First-principles data

According to HSE06 ΔSCF on r2SCAN+rVV10 geometries, a surface Ga atom (bonded to 5 O, and to Cl of the adsorbate; 1.8 Å below the adsorbate-free surface's top heavy atom) beside the adsorbed product of the step O-H* + AlCl3 → O-AlCl2* + HCl on hydroxylated β-Ga2O3(010), with 5.8 terminal OH and 5.8 bridging OH per nm² (coverage 0.73 per nm²) (remark: its lab check passed, but had no case like this; the product may have lower forms) has a Ga 2p3/2 binding energy shift relative to the substrate peak of 0.07 eV.
At the r2SCAN+rVV10 level, initially bare InP(110), after adsorbing 8.2 HCl per nm² (1.47 nm² cell) (remark: a rebuilt layer, which a real surface needn't reach; from a provisional projection) shows an average ICOHP of the intact In–P back bonds before surface modification (lifted surface In bonded to 3 added Cl) of -5.06 eV and an avg. intact In-P back-bond ICOHP (after modification, lifted surface In bonded to 3 added Cl) of -5.18 eV.
At the r2SCAN+rVV10 level, a Hf atom (in C7H17HfN2O2; bonded to 2 N and 2 O, and to 2 O of the surface) of the adsorbed product of the step O-Hf(NEtMe)3* + HCOOH → O-Hf(NEtMe)2(O2CH)* + HNEtMe (earlier: Hf(NEtMe)4 binds at O-H and loses NEtMe as HNEtMe) on (101) surface of α-cristobalite SiO₂ with a single-silanol density of 4.9 nm⁻² (0.61 nm⁻² coverage) (remark: the product may have lower forms) shows a z coordinate relative to the highest non-hydrogen atom of the slab without adsorbate of 1.3 angstrom.
According to rev-vdW-DF2, the reaction Al(hfac)Cl* → Al(hfac)* + Cl* on Al/Cu-terminated θ-CuAl2(101) (hfac: hexafluoroacetylacetonate) has a length of the breaking Al-Cl bond in the transition state of 3.40 angstrom, a ν‡ (magnitude of the imaginary frequency, fixed slab) of 54 cm-1, a q_Bader(ads) at the TS of -1.38 e and a ΔZPE‡ (forward) of -0.02 eV.
At the hybrid DFT (HSE06) level, Nb on the Zn site in ordered ZnSe₀.₂₅S₀.₇₅ in P4̄3m, no. 215 (ordered compound, μi set to the pure elements) (remark: a hybrid suits this metal reservoir poorly; not checked against measurements) shows an E_form (EF at midgap) of 1.40 eV, a ground-state defect charge for EF − EV = Eg/2 of 1 e, a formation energy in the +3 charge state with the Fermi level at the valence band maximum of -0.96 eV, a formation energy in the +2 charge state with the Fermi level at the valence band maximum of -0.79 eV, a formation energy in the +1 charge state with the Fermi level at the valence band maximum of -0.12 eV and a formation energy in the 0 charge state with the Fermi level at the valence band maximum of 2.39 eV.
According to rev-vdW-DF2//r2SCAN+rVV10, the reaction O(g) → O(surface) on H-saturated 4H-SiC(0001̄) (one H on each topmost C) after 1.0 O/nm² of adsorption (cell area 0.98 nm²) (remark: r2SCAN+rVV10 missed its lab check on metals; a rebuilt layer, which a real surface needn't reach; on the hexagonally stacked one of this polytype's two terraces) has a cumulative average reaction energy up to this coverage, starting from zero of -4.97 eV.
According to optB88-vdW//rev-vdW-DF2, Mo(N(CH₃)₂)4* → Mo(N(CH₃)₂)3* + N(CH₃)₂* on the Si-terminated Mo₅Si₃(110) surface (remark: the same calculation in rev-vdW-DF2 missed its lab check; the barrier may be far too high, as the top wasn't joined to the reactant; no saddle, as the path falls straight to the products) has an E_max(proposed path) − E(adsorbed reactant) of 0.32 eV and a peak energy of the proposed reaction pathway with respect to the gaseous reactant of -2.26 eV.
At the DD-PBE0 on HSE06 geometries level, vanadium on the Zr site in monoclinic zirconium dioxide (charge 0, spin 1/2, about C1 symmetry, nucleus: Zr with 7 O at 2.04 to 2.29 Å, 3.15 Å from the atom with the most spin) (remark: hardly checked against measurements for such a metal; the isotropic part lacks core polarization) shows an axial hyperfine parameter b of ⁹¹Zr (defined by A∥ = a + 2b) of -1.09 MHz.